{"compound": "ordered Sn0.5Ge0.5S0.5Se0.5", "space_group": "Pmc21, orthorhombic", "method": "HSE06@PBE", "theoretical band gap [eV]": 1.1}